DFT results

Task: estimate the r²SCAN-D4//ωB97X-D3(BJ) result for the gas-phase ligand exchange Hf(CH3)F3 + Al(CH3)3 → Hf(CH3)2F2 + Al(CH3)2F (remark: not checked against measurements).
Answer: enthalpy change of the reaction at 298 K 26.1 kJ mol⁻¹

Task: estimate the hybrid DFT (HSE06) result for a Si vacancy with added H near the interface of nitrided SiO2 on 4H-SiC(11-20) (interface 1, depth 2.2 Å on the 4H-SiC side) (remark: one site in one model; the defect moves or rebonds away from this site; the passivant doesn't stay bonded at the defect; its rebonding leaves an atom further out short of a bond; its depth differs with its charge; not checked against measurements).
Answer: binding energy relative to an isolated H atom (positive if bound) with the Fermi level at the 4H-SiC valence band maximum 3.15 eV

Task: estimate the DFT (PBEsol) result for Gd-doped polar orthorhombic HfO₂ (Pca2₁) with Gd on 6.25% of cation sites and charge-compensating vacancies on 1.56% of O sites ((001) epitaxial film, +2% biaxial strain, alloy modeled by one Hf₃₀Gd₂O₆₃ SQS, polarization reversal of 32 formula units along the lowest path found without constraints) (remark: not checked against measurements; the path passes a structure below both polar states; its saddle is one of uniform reversal).
Answer: energy barrier to polarisation reversal, ΔEb 10.8 meV per formula unit

Task: estimate the r²SCAN ΔSCF on r²SCAN+rVV10 geometries result for a W atom (bonded to 5 Cl, and to 3 Cu of the surface) of intact adsorbed WCl5 on adsorbate-free Cu(111) (θ = 1.14 nm⁻²) (remark: not checked against measurements; may be in another magnetic state; less sure for a transition metal in a compound).
Answer: shift in W 4f7/2 core ionisation energy (binding energy plus adsorbate-free surface work function) relative to tungsten attached to 6 F in WF₆ gas -9.69 eV, W 4f7/2 binding-energy shift excluding final-state relaxation, with the pre-adsorption surface work function added (reference: W bonded to 6 F in gas-phase WF₆) -4.26 eV and final-state (FS) term of the W 4f7/2 CLS (ref. W bound to 6 F in WF₆ gas, adsorbate-free surface WF added) -5.43 eV

Task: estimate the hybrid DFT (HSE06) result for Na on Al's site in wurtzite AlN (space group P63mc) (charge +1, spin 3/2, about C3v symmetry, nucleus: N with 4 Al at 1.87 to 1.90 Å, 2.85 Å from the atom with the most spin, mean of 6 alike).
Answer: ¹⁴N A-tensor eigenvalue of smallest magnitude 0.13 MHz, principal component of A(¹⁴N) with the second-largest magnitude 0.14 MHz, largest-magnitude principal component of the nitrogen-14 hyperfine interaction 2.79 MHz and core spin-polarisation contribution to the ¹⁴N Fermi contact term -0.82 MHz

Q: What does DFT (r2SCAN) give for an O atom (bonded to 2 Ga and 1 Zn; 2.73 Å from the defect) at interstitial H (charge +1; as a hydroxyl; nearest metals Ga at 2.3 Å, Zn at 2.5 Å, Zn at 2.5 Å, Ga at 2.9 Å and Ga at 3.1 Å) in gallium zinc oxide (amorphous, 2 Ga per 1 Zn) (remark: not checked against measurements; a learned potential made the glass; without the cell's charged background, about 0.2 eV higher per unit of positive charge; with the core hole its sign may differ)?
A: The initial-state contribution to the O 1s binding energy shift from the average over O atoms in the defect-free film is 0.44 eV and the initial-state O 1s core-level binding energy shift relative to the same atom in the defect-free structure is 0.18 eV.

Task: estimate the PBEsol on HSE06 geometries result for the (Y_Ti + Al_Ti) complex in anatase (titania) (charge -1, spin 1/2, about Cs symmetry, nucleus: Y with 6 O at 2.12 to 2.34 Å, part of the defect, 2.34 Å from the atom with the most spin) (remark: this charge is never the stable one; the isotropic part lacks core polarization).
Answer: isotropic HFCC of ⁸⁹Y 4.57 MHz and anisotropic ⁸⁹Y hyperfine parameter b (A∥ = a + 2b) -0.42 MHz

Q: What does DFT (r2SCAN) give for an N dangling bond (backed by two Si) with added Cl near the interface of nitrided SiO2 on Si(001) (a-SiO₂ side of interface 2, d = 2.0 Å) (remark: one site in one model; shallow levels aren't counted; a lower structure may be missing)?
A: The stable charge state throughout the Si band gap is 0.00 e.

Q: What does r²SCAN on HSE06 geometries give for Zr on Si's site next to interstitial Na in alpha-quartz SiO2 (space group P3221) (charge 0, spin 1/2, about C1 symmetry, nucleus: Na with 6 O at 2.14 to 2.47 Å, part of the defect, 3.16 Å from the atom with the most spin) (remark: this charge is never the stable one; the isotropic part lacks core polarization)?
A: The a_iso(²³Na) is 12.3 MHz and the axial component (A∥ − A_iso)/2 of the sodium-23 hyperfine tensor is 0.52 MHz.

Task: estimate the rev-vdW-DF2 result for an ordered monolayer of the phosphonic acid C4H11O3P (R-PO(OH)2 → RPO3H* + H*, R = butyl, H* on a surface anion) on bare tetragonal SrTiO3(001), SrO-ended (grafting density 4.95 molecules/nm², 3 per simulation cell) (remark: not checked against measurements).
Answer: reaction energy per molecule relative to the uncoated surface and gas-phase molecules (negative = favorable) -2.92 eV and areal reaction energy ΔE/A (uncoated surface and gas as reference, ΔE < 0 favorable) -14.5 eV/nm²

Q: What does PBE0-D3(BJ)/SMD//B3LYP-D4 give for the oxidation of the Si-Si linkage in SiH(SiH₃)₂-SiH₃ (a molecular model of silicon) in aqueous media with H₂O₂ as the oxidant (multistep oxidation in 1 M etchant with 4 extra explicit solvent waters) (remark: this method missed its lab check)?
A: The ΔG of the reactant complex vs. separated reactants (25 °C) is 31.7 kJ mol⁻¹, the Gibbs free energy of the intermediate (bond intact) relative to the separated reactants at 25 °C is 96.1 kJ mol⁻¹, the ΔG(isolated reactants → TS2) at 25 °C (Si-O formation, Si-Si and O-O cleavage and 2 H transfers in TS2) is 120.0 kJ mol⁻¹ and the Gibbs free energy change from the separated reactants to the product complex at 25 °C is -429.0 kJ mol⁻¹.

Task: estimate the optB88-vdW//rev-vdW-DF2 result for the loss of Cl from Al(CH₃CH(CH₂)CH₃)Cl* to form Al(CH₃CH(CH₂)CH₃)* and Cl* on the mixed Al/Ru termination of RuAl(110) (remark: the same calculation in rev-vdW-DF2 missed its lab check).
Answer: barrier height from the adsorbed reactant to the transition state 0.24 eV